DFT results

With HSE06, we obtain for Cs2CaCdP2 [#115] a calculated smallest direct gap of 1.86 eV and a calculated E_g (with SOC) of 1.74 eV.
Calculations on NaTbSi2O6 [#2] with r2SCAN yield an average Na Bader charge of 0.89 e, an average Tb Bader charge of 2.29 e, an average Si Bader charge of 3.33 e and an average O Bader charge of -1.64 e.